Computed values

amorphous HfO2 on an amorphous In2O3 substrate, O atom (bonded to 1 H at 0.96 Å and 2 In at 2.17 to 2.27 Å; bonded to the added H; 2.7 Å into the amorphous In2O3 from the interface) at an In vacancy with added 3 H (charge +6; 3.0 Å into the amorphous In2O3 from the interface) in a stack / r²SCAN ΔSCF on HSE06 geometries (remark: atoms' shifts narrowly missed their lab check; one small model of the interface; includes a wider rearrangement of the stack; an unsure alignment) / XPS binding-energy shift of O 1s from the same atom's defect-free value: 2.57 eV
reactant complex of the gas-phase abstraction Sc(Me-amd)Cp2 + OH → Sc(CH3NC(CH3)NCH2)Cp2 + H2O, doublet; Me-amd: N,N'-dimethylacetamidinate / ωB97M-V//ωB97X-D3(BJ) (remark: not checked against measurements) / ΔH(298 K) relative to separated reactants: -137.9 kJ mol⁻¹
reaction N2O* → NO* + N* on Ru(0001) precovered with 1.3 COD per nm², 1.59 nm² cell, cod: 1,5-cyclooctadiene / RPBE//rev-vdW-DF2 (remark: the clean surface's value is doubtful; the clean surface's cell may differ in width) / transition-state destabilisation relative to the clean surface, both energies referenced to the gas (positive = less stable): 0.08 eV
SiO2(101) surface (α-cristobalite) bearing 4.9 OH/nm² as single silanols, reaction O-WF5* + N2H4 → O-WF4(NHNH2)* + HF (co-reactant's ligand exchange; following O-H* + WF6 → O-WF5* + HF; the grafted W is bonded to one O of the surface), 1.63 nm² surface cell / r²SCAN+rVV10 (remark: this method missed its lab check on barriers; a higher saddle may lie on the way; a lower path may exist; the path ends above the lowest product, and the step's own rise may be far lower) / overall reaction barrier, maximum energy rise from any state to a subsequent state, including product desorption: 1.45 eV
4H-SiC in P63mc, Cd on Si's site, 4H polytype, charge 0, spin 1, on the hexagonal site of Si, about Cs symmetry / PBEsol on HSE06 geometries (remark: such values missed their lab check; not corrected for spin contamination; values under 150 MHz may be the supercell's) / ZFS parameter D (spin-spin only): 1428 MHz / magnitude of the zero-field splitting parameter E (spin-spin contribution only): 95 MHz
clean NiSi(010) (Pnma setting, b the shortest axis), surface Si atom (bonded to 4 Ni and Si, and to C of the adsorbate; 0.1 Å above the adsorbate-free surface's top heavy atom; one of 2 alike) beside intact adsorbed CpH, adsorption density 0.89 nm⁻² / r²SCAN+rVV10 (remark: the thin slab distorts; the surface is metastable, as it has a lower form) / d_min(Si–Ni): 2.28 Å / d_max(Si–Ni): 2.40 Å / d(Si–Si): 2.45 Å / Si(surface)-C(adsorbate) bond distance: 1.91 Å
isolated Nb atom on substrate-free 1T-TiS2 single layer with a cross-layer S vacancy pair on nearest-neighbour top and bottom sites, at its most stable site / r²SCAN+rVV10 / normal distance to the central plane of the 2D layer: 1.32 Å / Bader effective charge of Nb, positive for electron loss: 1.26 e / nearest-neighbour Nb–S distance: 2.40 Å / nearest-neighbour Nb–Ti distance: 2.68 Å
Al7BN8 in Cm, substitutional beryllium impurity at the aluminum site (BeAl), ordered compound, not a random alloy, Wyckoff site 4b, 4 × N at d_avg = 1.90 Å / r²SCAN with HSE06 band edges (remark: this method missed its lab check) / most positive stable charge: 2 e / lower end of the stable charge-state range: -1 e
non-crystalline In-Zn oxide of metal composition In:Zn = 1:2, O atom (bonded to 2 In and 2 Zn; to 3 In and 2 Zn without the defect; 3.37 Å from the defect) at an O vacancy with two H 4.3 Å away (charge 0; as two H on metals; the missing O was bonded to 4 In; the metals nearest to the vacant site are In at 2.2 Å, In at 2.7 Å, In at 2.7 Å, In at 2.9 Å and Zn at 3.0 Å) / r²SCAN (remark: such values missed their lab check; a learned potential made the glass; includes a lasting rearrangement of the glass) / C_Q (e²qQ/h) of ¹⁷O: -1.28 MHz / quadrupole asymmetry parameter η: 0.73
stibnite Sb2S3 in Pnma, Sn on S's site, on the 4c site with 3 Sb neighbours at a mean 2.75 Å, with the pure elements as reservoirs / rev-vdW-DF2 with HSE06 band edges (remark: not checked against measurements) / ΔH_f (E_F = E_VBM + E_g/2): 1.46 eV / equilibrium charge state for a mid-gap Fermi level: 0.00 e
Ta vacancy in a stack of amorphous SiO2 between TaN(001) electrodes with 4.0 more O per nm², electrode surface layer at interface 1, local coordination 5×N + 1×O, areal concentration 8.0×10¹³ cm⁻² / HSE (remark: one site in one model; includes another atom's leaving its site; a hybrid's energy for a metal is a doubtful reference; not checked against measurements) / formation energy at the electrode's Fermi level (against bcc Ta): -0.06 eV
zinc-blende GaAs in F-43m, Ga on As's site next to Ga on As's site, charge -1, spin 1/2, about C1 symmetry, nucleus: Ga with 3 As at 2.45 to 2.53 Å and 1 Ga at 2.54 Å, 2.54 Å from the atom with the most spin / DD-PBE0 on HSE06 geometries (remark: sensitive to the k-mesh; rough, as it's sensitive to the k-mesh; the isotropic part lacks core polarization) / ⁶⁹Ga isotropic hyperfine coupling: 91.8 MHz / b(⁶⁹Ga) (axial hf term, A∥ = a + 2b): 10.4 MHz
an α-In2Se3-type monolayer of Ga2SSe2 (S-Ga-Se-Ga-Se from the bottom), the polar form is the one with its fourfold metal below, in a form that is polar, but stacked as AbBaC, on the polar form's lattice / GGA-PBEsol (remark: not checked against measurements) / energy relative to the polar phase: 4.71 meV per 5-atom cell
niobium disilicide in P6_222, substitutional vanadium impurity at the silicon site / PBEsol on r²SCAN geometries (remark: not checked against measurements) / defect formation energy of dissolved V, chemical potentials fixed by bulk V and bulk Si: 1.77 eV
monoclinic hafnia in P2_1/c, silicon–silicon defect pair (SiHf–SiHf), charge -2, atom: O with 1 Si at 1.66 Å and 2 Hf at 2.30 to 2.39 Å, 1.7 Å from the defect / HSE06 ΔSCF on r²SCAN geometries (remark: such values missed their lab check) / O 1s core-level shift relative to the same site in the perfect crystal: -0.57 eV / O 1s XPS chemical shift vs. the mean of all oxygen sites in the defect-free crystal: -0.31 eV
RuOF3I + HI → RuOF2I2 + HF protolysis transition state in the gas phase, singlet pathway / ωB97X-D3(BJ) / Ru···F separation in the bond undergoing cleavage: 1.98 Å / MBO of the breaking Ru–F bond: 0.57 / H···I separation in the bond undergoing cleavage: 1.70 Å / MBO of the breaking H–I bond: 0.76 / bond-forming Ru···I distance: 2.87 Å / Mayer bond order of the forming Ru-I bond: 0.57
zircon-type hafnium silicate, aluminum–boron defect pair (AlSi–BSi), lowest-energy configuration for each charge state / HSE (remark: the supercell may bias an open shell's anisotropy; not checked against measurements) / defect level E(0/-1) − E_v, hydrostatic strain with ΔV/V₀ = -1.5%: 1.250 eV / defect level E(0/-1) − E_v, hydrostatic strain with ΔV/V₀ = +1.5%: 1.432 eV / thermodynamic transition level ε(0/-1) relative to the valence band maximum under -2% biaxial strain in the (001) plane: 1.314 eV / thermodynamic transition level ε(0/-1) relative to the valence band maximum under +2% biaxial strain in the (001) plane: 1.403 eV / (0/-1) charge transition level above the VBM at -1% strain under uniaxial stress along [100], most favorable defect orientation: 1.358 eV / (0/-1) charge transition level above the VBM at +1% strain under uniaxial stress along [100], most favorable defect orientation: 1.391 eV
Mo3Si in Pm-3n, W on Mo's site, rich limits set by the pure elements or spontaneous vacancies, ignoring other compounds / optB86b-vdW on r²SCAN geometries (remark: not checked against measurements) / W impurity formation energy in the Mo-rich limit, referenced to bulk W: 0.34 eV / W impurity formation energy in the Si-rich limit, referenced to bulk W: -0.07 eV
tantalum carbide in Fm-3m, calcium diffusion via vacancies, substitutional on the Ta site, paired with a Ta vacancy, chemical potentials limited by the elemental phases or spontaneous vacancy formation, competing compounds neglected / RPBE on r²SCAN geometries (remark: the same calculation in r2SCAN missed its lab check; a saddle isn't fully relaxed; diffusion in real samples may be far faster) / E_a for diffusion, equilibrium c_v, Ta-rich: 7.86 eV / E_a for diffusion, equilibrium c_v, C-rich: 7.44 eV
gaseous Mo(CO)5, name: pentacarbonylmolybdenum / B2GP-PLYP-D3(BJ)//ωB97X-D3(BJ) (remark: this method's mean absolute error is over its lab check's limit) / AEA: 1.96 eV
amorphous 3:1:1 indium-gallium-zinc oxide, O atom (bonded to 4 In; 3.11 Å from the defect) at interstitial H (charge -1; as a hydroxyl; nearest metals Ga at 2.4 Å, In at 2.5 Å, In at 2.6 Å, Ga at 2.9 Å and In at 3.1 Å) / r²SCAN (remark: such values missed their lab check; a learned potential made the glass; it may ionize in a larger cell; metals trap two of the electrons, and in HSE06 such forms are almost never as stable as charge +1; includes a lasting rearrangement of the glass; the sign means little, as η is near 1) / C_Q (e²qQ/h) of ¹⁷O: -2.38 MHz / quadrupole asymmetry parameter η: 0.92
amorphous ZrSiO4 network, reaction Si-O + NH3 → Si-NH2 + H-O of one molecule with one Si-O bond, single site picked for low TS energy, d(Si–O) = 1.67 Å, attacked Si coordination 4 O, leaving O coordination 1 Si + 2 Zr, angles to the bond at that O = 98°, 105° / PBE0-D3(BJ) on r²SCAN+rVV10 geometries (remark: barely checked against measurements; a learned potential made the glass; other bonds change too; probably about 0.2 eV too low, to judge by coupled cluster on molecules; the search is unsure in glasses with a metal; includes the molecule's move from another atom, where it may react more easily; a higher saddle may lie on the way) / activation energy relative to the molecule's lowest-energy state next to the bond: 1.09 eV
the aqueous cleavage of the Si-O bond of SiH(CH3)2-OSiH3 (a cluster model of a silylated oxide or low-k film) by OH⁻, 3 further explicit waters, etchant at 1 mol/L, associative path / ωB97M-V/C-PCM//B3LYP-D4 (remark: this method missed its lab check) / maximum Gibbs energy rise from the reactants or any minimum to a later transition state at 25 °C: 53.8 kJ mol⁻¹ / common logarithm of the transition-state theory (TST) rate per bond per second in 1 molar etchant at 25 °C: 3.4
missing silicon atom near the interface of pseudomorphic Si0.5Ge0.5 on Si(001), d = 2.0 Å into Si from interface 1, 4 bonded Si neighbours / HSE (remark: one site in one model; one charge is only metastable; a nearby site is lower; a lower state of another sort isn't counted; this method missed its lab check) / vertical transition level relative to the valence band maximum of Si0.5Ge0.5, q = +2 → +1: -0.29 eV / E(q = +1, geometry of q = +2) − E(q = +1, relaxed geometry): 0.12 eV / ΔQ = (Σ m_i ΔR_i²)^½ between charge states +2 and +1: 5.0 amu^½ Å